First-principles data

## CuIn4MnSe8 (space group R3m), neutral In vacancy (V(In)) (4-fold site), 28-atom simulation cell, with respect to the elemental phases
SevenNet-0 (machine-learned potential) results
formation energy: 1.75 eV

## Ba2PtCuZn6 (space group R-3m), Ga replacing Zn (Ga(Zn)), 1 of 18 replaced
HISS results
density of states within about 0.4 eV of the Fermi energy: 0.426 states/eV per atom

## CeCoGe3(100) (space group I4mm), film thickness 10.6 Å
r2SCAN results
surface energy γ: 1.12 J/m^2

## Rb2TiF5(010) (space group Immm), film thickness 6.3 Å
r²SCAN+D3(BJ)-ATM results
net magnetic moment μ: 0.12 Bohr magnetons per atom

## Mo2Re2S5Te3 (space group Pm), neutral Re vacancy (4-fold site), 48-atom cell
LDA results
density of states within about 0.4 eV of the Fermi energy: 0.366 states/eV per atom

## Ti6N5 (space group C2/m), (110) surface, 12.8 Å film
BEEF-vdW results
density of states within about 0.2 eV of the Fermi energy: 0.526 states/eV per atom

## KH4MnO2Cl3 (space group P-1), S replacing O (S(O)) (site 2 of 2), 1 of 8 replaced
r²SCAN50 results
calculated maximum gap around the Fermi energy: 8.120 eV
calculated gap between the highest occupied and lowest unoccupied levels: 8.120 eV
cell spin magnetic moment: 20 μ_B
maximum local spin moment: 4.524 μ_B

## Nb2VAu (space group P4/mmm), Ta replacing Nb (Ta(Nb)), dopant: Ta, 6.25%
PBEsol results
density of states within about 0.4 eV of the Fermi energy: 0.944 states/eV per atom

## VW2 (space group I4/mmm), (001) surface, 4.6 Å film
LDA results
density of states within about 0.2 eV of the Fermi energy: 1.484 states/eV per atom

## CaLa6Te8 (space group I4/mmm), neutral Te vacancy (V(Te)) (5-fold site), 30-atom simulation cell, with respect to the elemental phases
r2SCAN results
formation energy: 4.58 eV

## PdPt2Sb2 (space group R-3m), Si replacing Sb (Si(Sb)), 1 of 14 replaced
PBEsol results
density of states within about 0.4 eV of the Fermi energy: 0.385 states/eV per atom

## Hf4ZrRh(110) (space group P4/mmm), film thickness 4.5 Å
r2SCAN results
mean distance to the closest neighbouring atom: 2.777 angstrom
extent of the slab's atomic coordinates along the surface normal: 2.163 angstrom
shortest interatomic distance: 2.609 angstrom